DFT results

crystal; space group; functional; result
La2Ni3RuGe4; P-4m2; DFT (r2SCAN); "5d-projected local density of states at the Fermi level per eV per lanthanum atom 0.52; 4f-projected local density of states at the Fermi level per eV per lanthanum atom 0.057; 3d-projected local density of states at the Fermi level per eV per nickel atom 0.37; 4d-projected local density of states at the Fermi level per eV per ruthenium atom 0.68; 4s-projected local density of states at the Fermi level per eV per germanium atom 0.031; 4p-projected local density of states at the Fermi level per eV per germanium atom 0.25"
Sr3IrGe3; Cmcm, #63; DFT (r2SCAN); "4d-projected local density of states at the Fermi level per eV per strontium atom 0.31; 5d-projected local density of states at the Fermi level per eV per iridium atom 0.70; 4s-projected local density of states at the Fermi level per eV per germanium atom 0.017; 4p-projected local density of states at the Fermi level per eV per germanium atom 0.42"
GaSn; Pmmn; DFT (r2SCAN); "4s-projected local density of states at the Fermi level per eV per gallium atom 0.092; 4p-projected local density of states at the Fermi level per eV per gallium atom 0.28; 5s-projected local density of states at the Fermi level per eV per tin atom 0.068; 5p-projected local density of states at the Fermi level per eV per tin atom 0.36"
CaSbSe2F; P4/nmm, #129; r²SCAN+rVV10; "3d-projected local density of states at the Fermi level per eV per calcium atom 0.001; 5s-projected local density of states at the Fermi level per eV per antimony atom 0.004; 5p-projected local density of states at the Fermi level per eV per antimony atom 0.024; 4p-projected local density of states at the Fermi level per eV per selenium atom 0.007; 2p-projected local density of states at the Fermi level per eV per fluorine atom 0.00"